| compound | symmetry | method | calculated layer band gap [eV] |
|---|---|---|---|
| NpI₃ | Cmcm, #63 | DFT-HSE06 | 2.79 |